When a (111) slab of L12 Pd3Cu (11.0 Å slab) is calculated with DFT-HSE06, the D(E) averaged from about 0.2 eV below to about 0.2 eV above E_F is 0.666 states/eV per atom.